Formula  Symmetry  Method  ΔEf [eV per atom]  measured
hexagonal GaPtMn  P6₃/mmc  DFT (PBE)  -0.43  -
Be₃Pd₂Ru  P4/mmm  r2SCAN meta-GGA  -0.47  -
ReHf₂B₆  P6/mmm  r2SCAN meta-GGA  -0.65  -
RbSrCO₃F  P6̄m2  HSE06 hybrid DFT  -2.50  -
Si₃I₃Cl₅  P1  r²SCAN+D4  -0.75  -
SrOs2B2  I4/mmm  r2SCAN meta-GGA  -0.30  -
VCoTl₂Cl₆  Pc  r²SCAN+U+rVV10  -1.28  -
MgSO₄·H₂O  C2/c  r²SCAN+rVV10  -1.84  formation enthalpy -380.4 kcal/mol for MgSO4(H2O) (298 K)
Pa₂BaO₆  P3̄m1  r2SCAN meta-GGA  -3.80  -
Co₂NiMg₂O₅  P1̄  r²SCAN+U  -1.96  -
Fe2P-type dicobalt phosphide  -  DFT (PBE)  -0.50  Co2P (Pnma): formation enthalpy -44.8 kcal/mol, or -0.648 eV/atom (298 K)
ordered K₀.₅Li₀.₅FeO₂  P2₁  r2SCAN meta-GGA  -1.83  -
CsMgBi  P63/mmc  r²SCAN+rVV10  -0.51  -
G-La2Si2O7  P21/c  r2SCAN meta-GGA  -3.48  -
Be4Ti3O8  C2/m  DFT (PBE)  -2.66  -
Ni₂Ra₆O₉  I4/m  r²SCAN+U  -2.19  -
Fe₃TlS₃  P3̄  r²SCAN+rVV10  -0.44  -
Zn₂RuZr₆  P6̄2c  r2SCAN meta-GGA  -0.26  -
YPtGe  Pnma  DFT (PBE)  -1.14  -
RuLuSr₂O₆ double perovskite  -  r2SCAN meta-GGA  -2.75  -
AuCe₂N₂Br  P4/nmm  r2SCAN meta-GGA  -1.58  -
Ge₂As₂Te  Cmc2₁  r²SCAN+rVV10  0.01  -
Ti₃Mn₃O₈  P4₃2₁2  r²SCAN+U  -2.73  -
Sr₂BN₂Br  R3̄m  HSE06 hybrid DFT  -1.48  -